DD-r2SCAN gives Mg on Si's site next to Si on C's site in 4H-SiC (P63mc) (on the quasi-cubic site of C and the quasi-cubic site of Si, net spin 1 μB at charge -1 and 0 μB at charge -2) (remark: the pair isn't bound at some charges; such values missed their lab check) a free-to-bound emission linewidth at 0 K (electron capture in charge state -1) of 0.37 eV and an emission linewidth at 0 K for hole capture by the -2 charge state of 0.37 eV. HSE06 at r2SCAN's lattice predicts that the nitrogen–vacancy complex (N<sub>O</sub>–V<sub>O</sub>) in hexagonal La<sub>2</sub>O<sub>3</sub> (charge -1, at a 4-fold site of O and a 6-fold site of O, Cs symmetry, atom: the defect's N, with 4 La as neighbours) has an Einstein frequency along the stiffest axis (all other atoms fixed) of 485 1/cm.